PET-OMat-S (machine-learned potential) run on NiCo2Fe3 in P4/mmm, tetragonal, (110)-oriented surface, film 6.1 angstroms in thickness finished: surface energy = 2.12 J/m²
PBEsol run on AlIn2Sb2As in Imm2, orthorhombic, (010)-oriented surface, film 6.6 angstroms in thickness finished: surface energy = 0.53 J/m²
RPBE+D3 run on BeK4PAs in R3m, rhombohedral, (11-20)-oriented surface, film 14.2 angstroms in thickness (remark: doubtful: it includes the strain energy of another functional's geometry) finished: surface energy = 0.42 J/m²
PBE run on hcp Pb in P63/mmc, (0001) surface, 14.6 Å film (remark: doubtful: it includes the strain energy of another functional's geometry) finished: surface energy = 0.37 J/m² [expt.: Pb (Fm-3m): mean surface energy = 0.56 J/m² (generally measured just below the melting point)]
PET-OMAD-S (machine-learned potential) run on Al2Ru in I4/mmm, tetragonal, (100)-oriented surface, film 15.6 angstroms in thickness finished: surface energy = 2.52 J/m²
PBEsol run on karrooite (MgTi2O5) in Cmcm, (001) surface, 15.0 Å film finished: surface energy = 1.29 J/m²
PET-OMat-S+D3(BJ) (machine-learned potential) run on tetragonal SiS2 in I-42d, (110) surface, 8.0 Å film finished: surface energy = 0.77 J/m²
PBEsol run on Ga3Pt2 in P-3m1, trigonal, (0001)-oriented surface, film 15.6 angstroms in thickness finished: surface energy = 1.22 J/m²
r²SCAN+rVV10 run on WGe2 in I4/mmm, tetragonal, (001)-oriented surface, film 16.4 angstroms in thickness (remark: doubtful: it includes the strain energy of another functional's geometry) finished: surface energy = 1.95 J/m²
PET-OMat-S+D3(BJ) (machine-learned potential) run on Na3PS4 in I-43m, (001) surface, 17.3 Å film finished: surface energy = 0.48 J/m²
MACE-MPA-0 (machine-learned potential) run on InScY2N4 in Cm, monoclinic, (010)-oriented surface, film 8.4 angstroms in thickness finished: surface energy = 1.94 J/m²
PET-OMat-S (machine-learned potential) run on Co2Rh2Ru in I4/mmm, tetragonal, (110)-oriented surface, film 3.7 angstroms in thickness finished: surface energy = 2.51 J/m²
PBE run on PtCoGeSi in Pmc21, orthorhombic, (010)-oriented surface, film 18.1 angstroms in thickness (remark: doubtful: it includes the strain energy of another functional's geometry) finished: surface energy = 1.66 J/m²
PET-MAD-S 1.6 (machine-learned potential) run on MoIn2O6 in P42/mnm, tetragonal, (001)-oriented surface, film 14.4 angstroms in thickness finished: surface energy = 1.44 J/m²
PW91 run on B2 AlCo, (110)-oriented surface, film 10.0 angstroms in thickness (remark: doubtful: it includes the strain energy of another functional's geometry) finished: surface energy = 2.08 J/m²
PBE run on wurtzite ZnS in P63mc, (10-10) surface, 9.7 Å film (remark: doubtful: it includes the strain energy of another functional's geometry) finished: surface energy = 0.36 J/m²
PET-OMat-S (machine-learned potential) run on MgAg2 in C2/m, (110) surface, 5.9 Å film finished: surface energy = 0.81 J/m²
MS2 run on GaIn3P2As2 in Cm, monoclinic, (010)-oriented surface, film 8.3 angstroms in thickness (remark: doubtful: it includes the strain energy of another functional's geometry) finished: surface energy = 0.63 J/m²
r2SCAN run on Cs2MoTlF6 in Fm-3m, (110) surface, 6.8 Å film finished: surface energy = 0.20 J/m²
PET-OMat-S (machine-learned potential) run on PbSO3 in P21/m, (010) surface, 10.6 Å film finished: surface energy = 0.30 J/m²
PET-OMat-S (machine-learned potential) run on wurtzite ZnSe in P63mc, hexagonal, (10-10)-oriented surface, film 3.5 angstroms in thickness finished: surface energy = 0.22 J/m² [expt.: ZnSe (F-43m): surface energy = 0.6 J/m² ((110) face, fracture energy, fracture experiments)]
SevenNet-0 (machine-learned potential) run on In5P4As in Imm2, orthorhombic, (100)-oriented surface, film 4.2 angstroms in thickness finished: surface energy = 0.45 J/m²
PBE+D3(BJ) run on norsethite MgBaC2O6 in R-3m, rhombohedral, (11-20)-oriented surface, film 10.2 angstroms in thickness (remark: doubtful: it includes the strain energy of another functional's geometry) finished: surface energy = 0.93 J/m²
PBE run on Ge5Si2C in P3m1, trigonal, (11-20)-oriented surface, film 5.6 angstroms in thickness (remark: doubtful: it includes the strain energy of another functional's geometry) finished: surface energy = 0.70 J/m²